HSE06 hybrid DFT predicts that P on C's site next to Ti on Si's site in 4H-SiC (P63mc) (4H polytype, charge 0, spin 1/2, on the quasi-cubic site of C and the quasi-cubic site of Si, about Cs symmetry, nucleus: Si with 3 C at 1.86 to 1.87 Å and 1 P at 2.15 Å, 3.76 Å from the atom with the most spin, mean of 2 alike) (remark: not fully relaxed; the isotropic part lacks core polarization) has an isotropic ²⁹Si hyperfine coupling a of -20.7 MHz and an axial ²⁹Si hyperfine coupling b (A∥ = a + 2b) of -1.45 MHz.